DFT results

Cu$_2$MnZrF$_8$ (space group I-4) was studied in DFT-r2SCAN, where its maximum local spin moment equals 4.650 μ_B.
EuAlO2Br (space group C2/m) was studied in PBE+U, where its V/N equals 18.8 Å³/atom.